{"formula": "H₄Hg₂N₂BrCl", "sg": "No. 25", "case": "ε_biax = -2.4% in the (001) plane", "xc": "DD-r2SCANH", "calculated band gap [eV]": 4.52}
{"formula": "CuF3", "sg": "C2/m", "xc": "PBEsol+D3(BJ)", "net magnetic moment [μB/atom]": 0.50}